TaV2CN2 (space group Amm2) was studied in DFT-PBEsol (remark: doubtful: it includes the strain energy of another functional's geometry), where its E_form equals -1.1 eV/atom.